DFT results

MgCdSTe (space group Pmm2), Sb substituting for Te, 1 in 8 by r²SCAN → calculated widest gap near the Fermi level 0.527 eV, calculated gap between filled and empty levels 0.389 eV